First-principles data

a free-standing (001) film of 6 cation layers cut from monoclinic (P21/c) Hf0.5Zr0.5O2, Hf and Zr in alternate planes, with 1 NH3 taken up on each face per 27 Å² cell
functional: r2SCAN+rVV10
remark: not checked against measurements; sensitive to the arrangement of H
mean length of the bonds from μ_2-NH2 to cations on the lower-vacuum-level face: 2.26 Å
average Bader charge of NH2 bonded to 2 cations on the surface with the lower vacuum level: -0.58 e
⟨M–O⟩ bond length of 2-coordinated O at the lower-vacuum-level termination: 2.01 Å
average Bader charge of O bonded to 2 cations at the surface with the lower vacuum level: -1.26 e
⟨M–O⟩ bond length of 3-coordinated O at the lower-vacuum-level termination: 2.12 Å
average Bader charge of O bonded to 3 cations at the surface with the lower vacuum level: -1.32 e